When O_i–O_i in InGaZnO4 (IGZO) (P2/m) (ordered cation arrangement, net magnetization 0 μB (q = 0), 1 μB (q = -1), local-minimum rather than ground-state structure for q = 0) is calculated with DD-r2SCAN (remark: a lower electronic state was found; it has rearranged away from the named sites; one charge is never the lowest (negative U); the pair isn't bound at some charges; one vibration describes it poorly; such barriers missed their lab check, and real ones can be far lower), the classical electron capture barrier at charge 0 from the configuration coordinate diagram is 0.80 eV and the classical h⁺ capture barrier (CCD curve crossing, q_initial = -1) is 0.03 eV.